Simulation summary

At the r2SCAN with HSE06 band edges level, hafnium on the zinc site in sphalerite (zinc monosulfide) shows a zero-phonon line for hole capture in charge state +1 of 2.16 eV, a reorganization energy for hole capture by the q = +1 defect of 0.32 eV, a mean phonon energy of the q → q + 1 hole-capture transition with q = +1 of 32 meV, a S (Huang–Rhys, lower bound) for h⁺ capture at q = +1 of 9.7, a classical hole capture barrier from the configuration coordinate diagram (initial charge +1) of 2.69 eV and an emission linewidth at room temperature for hole capture by the +1 charge state of 0.32 eV.
According to HSE06, germanium on the aluminum site in tetragonal InAlP2 (P-4m2, #115) (remark: a charge may not be stable; this method missed its lab check on levels) has a zero-phonon line for hole capture in charge state 0 of 1.92 eV, a reorganization energy for hole capture by the q = 0 defect of 0.28 eV, a mean phonon energy of the q → q + 1 hole-capture transition with q = 0 of 38 meV, a S (Huang–Rhys, lower bound) for h⁺ capture at q = 0 of 7.3, a classical hole capture barrier from the configuration coordinate diagram (initial charge 0) of 2.44 eV and a luminescence band maximum for radiative capture of a hole by the defect with charge 0 of 1.64 eV.